Simulation summary

ErSeI (Pmmn, orthorhombic), under biaxial strain of +1% in the (001) plane by HSE06+D3(BJ) (remark: not the ground state; doubtful) => calculated energy band gap 2.86 eV
FeIr$_2$ (P$\bar{3}$m1, trigonal), parallel magnetic moments by DFT-r2SCAN => maximum local spin moment 3.103 μB